{"compound": "Ba6PN2", "space_group": "C2/m, #12", "method": "TM", "remark": "doubtful: it includes the strain energy of another functional's geometry", "formation energy [eV/atom]": -0.59}
{"compound": "CaPt6B2", "space_group": "P6/mmm", "method": "PET-OMat-S (machine-learned potential)", "shear modulus (Hill average) [GPa]": 37.72, "Young's modulus (Hill average) [GPa]": 104.8, "elastic constant C11 [GPa]": 241.6, "elastic constant C12 [GPa]": 113.1, "elastic constant C13 [GPa]": 87.74, "elastic constant C33 [GPa]": 363.4}